Simulation summary

formula & symmetry & theory & result \\
\hline
La$_2$Ni$_4$InSb$_3$ & No. 115 & r2SCAN meta-GGA & states at the Fermi level per eV per atom of its element (Sb 5p) 0.28 \\
BaSrZnGa & No. 160 & r2SCAN+rVV10 & states at the Fermi level per eV per atom of its element (Ba 5d) 0.61; states at the Fermi level per eV per atom of its element (Sr 4d) 0.33; states at the Fermi level per eV per atom of its element (Zn 3d) 0.011; states at the Fermi level per eV per atom of its element (Ga 4s) 0.020; states at the Fermi level per eV per atom of its element (Ga 4p) 0.62 \\
Pt6AlGe & I-42m & r2SCAN meta-GGA & states at the Fermi level per eV per atom of its element (Pt 5d) 0.60; states at the Fermi level per eV per atom of its element (Al 3p) 0.081; states at the Fermi level per eV per atom of its element (Ge 4s) 0.087; states at the Fermi level per eV per atom of its element (Ge 4p) 0.063 \\
ZrRh4Pt7 & P-1 & r2SCAN meta-GGA & states at the Fermi level per eV per atom of its element (Zr 4d) 0.23; states at the Fermi level per eV per atom of its element (Rh 4d) 1.73; states at the Fermi level per eV per atom of its element (Pt 5d) 0.98 \\
SrYIn$_2$ & No. 123 & r2SCAN meta-GGA & states at the Fermi level per eV per atom of its element (Y 4d) 0.88; states at the Fermi level per eV per atom of its element (Sr 4d) 0.37; states at the Fermi level per eV per atom of its element (In 5s) 0.045; states at the Fermi level per eV per atom of its element (In 5p) 0.38 \\
SrAuSi & No. 198 & r2SCAN meta-GGA & states at the Fermi level per eV per atom of its element (Sr 4d) 0.22; states at the Fermi level per eV per atom of its element (Au 5d) 0.059; states at the Fermi level per eV per atom of its element (Si 3p) 0.26 \\
VW$_2$MoCr & No. 11 & r2SCAN meta-GGA & states at the Fermi level per eV per atom of its element (V 3d) 0.53; states at the Fermi level per eV per atom of its element (W 5d) 0.28; states at the Fermi level per eV per atom of its element (Mo 4d) 0.29; states at the Fermi level per eV per atom of its element (Cr 3d) 0.53 \\
Ba5Ga6 & P63/mcm & r2SCAN meta-GGA & states at the Fermi level per eV per atom of its element (Ba 5d) 0.11; states at the Fermi level per eV per atom of its element (Ga 4s) 0.007; states at the Fermi level per eV per atom of its element (Ga 4p) 0.027 \\